defect complex of N_O and F near the interface of amorphous HfO2 on amorphous In2O3, a-In2O3 side of interface 1, d = 5.5 Å; r2SCAN (remark: one site in one model; shallow levels aren't counted; includes a wider rearrangement of the stack; its depth differs with its charge); q for E_VBM ≤ EF ≤ E_CBM in a-In2O3: 6 e